[DFT (r2SCAN)] W5Mo7 in P2/m: plasma energy ħω_p (r2SCAN) = 7.74 eV, line resistivity at 8 nm linewidth and 300 K (square cross-section, r2SCAN) = 12.5 μΩ cm, electrical resistivity due to phonon scattering at 77 K, calculated with Ziman's formula and the r2SCAN functional = 0.67 μΩ cm, Drude relaxation time at 300 K (r2SCAN) = 14.1 fs, temperature coefficient of the phonon-limited resistivity at 300 K in r2SCAN = 0.378 % per K, ratio of the largest to the smallest principal resistivity calculated with r2SCAN = 1.02
[the bands' velocities (r²SCAN, with PBEsol's spin-orbit correction)] tetragonal TaW2 in I4/mmm, #139, spin-orbit: if heavy: plasma energy ħω_p (r2SCAN) = 6.35 eV
[DFT (r2SCAN)] monoclinic Sc6AsS3 in P2_1/m, #11: plasma energy ħω_p (r2SCAN) = 1.70 eV, line resistivity at 8 nm linewidth and 300 K (square cross-section, r2SCAN) = 158.9 μΩ cm, phonon-limited electrical resistivity at 77 K from the Ziman formula = 20.76 μΩ cm, Drude relaxation time at 300 K (r2SCAN) = 11.4 fs, temperature coefficient of the phonon-limited resistivity at 300 K in r2SCAN = 0.374 % per K, ratio of the largest to the smallest principal resistivity calculated with r2SCAN = 1.41
[the bands' velocities (r²SCAN, with PBEsol's spin-orbit correction)] tetragonal Sc5Sb4S in I4/m, #87, spin-orbit: if heavy: plasma energy ħω_p (r2SCAN) = 3.09 eV
[DFT (r2SCAN)] monoclinic Hf5ZrN5 in C2/m, #12: plasma energy ħω_p (r2SCAN) = 4.11 eV, line resistivity at 8 nm linewidth and 300 K (square cross-section, r2SCAN) = 56.8 μΩ cm, electrical resistivity due to phonon scattering at 77 K, calculated with Ziman's formula and the r2SCAN functional = 4.35 μΩ cm, Drude transport lifetime τtr at T = 300 K = 7.74 fs, temperature coefficient of the phonon-limited resistivity at 300 K in r2SCAN = 0.423 % per K, ratio of the largest to the smallest principal resistivity calculated with r2SCAN = 1.44
[DFT (r2SCAN)] orthorhombic Nd2Pt4Al3 in Cmce, #64: plasma energy ħω_p (r2SCAN) = 2.86 eV, line resistivity at 8 nm linewidth and 300 K (square cross-section, r2SCAN) = 86.6 μΩ cm, electrical resistivity due to phonon scattering at 77 K, calculated with Ziman's formula and the r2SCAN functional = 16.14 μΩ cm, Drude relaxation time at 300 K (r2SCAN) = 7.4 fs, temperature coefficient of the phonon-limited resistivity at 300 K in r2SCAN = 0.351 % per K, ratio of the largest to the smallest principal resistivity = 1.33
[DFT (r2SCAN)] orthorhombic Zr3ZnO in Cmcm, #63: plasma energy ħω_p (r2SCAN) = 3.47 eV, line resistivity at 8 nm linewidth and 300 K (square cross-section, r2SCAN) = 33.8 μΩ cm, phonon-limited electrical resistivity at 77 K from the Ziman formula = 8.37 μΩ cm, Drude relaxation time at 300 K (r2SCAN) = 7.4 fs, temperature coefficient of the phonon-limited resistivity at 300 K in r2SCAN = 0.367 % per K, ratio of the largest to the smallest principal resistivity calculated with r2SCAN = 5.52
[DFT (r2SCAN)] monoclinic BaCdIn in C2/m, #12: plasma energy ħω_p (r2SCAN) = 3.15 eV, line resistivity at 8 nm linewidth and 300 K (square cross-section, r2SCAN) = 79.2 μΩ cm, electrical resistivity due to phonon scattering at 77 K, calculated with Ziman's formula and the r2SCAN functional = 15.04 μΩ cm, Drude transport lifetime τtr at T = 300 K = 7.35 fs, temperature coefficient of the phonon-limited resistivity at 300 K in r2SCAN = 0.340 % per K, ratio of the largest to the smallest principal resistivity calculated with r2SCAN = 1.89
[DFT (r2SCAN)] monoclinic Hf4Zr3N8 in C2/m, #12: plasma energy ħω_p (r2SCAN) = 6.02 eV, line resistivity at 8 nm linewidth and 300 K (square cross-section, r2SCAN) = 26.5 μΩ cm, electrical resistivity due to phonon scattering at 77 K, calculated with Ziman's formula and the r2SCAN functional = 1.88 μΩ cm, Drude relaxation time at 300 K (r2SCAN) = 6.9 fs, temperature coefficient of the phonon-limited resistivity at 300 K in r2SCAN = 0.439 % per K, ratio of the largest to the smallest principal resistivity calculated with r2SCAN = 1.07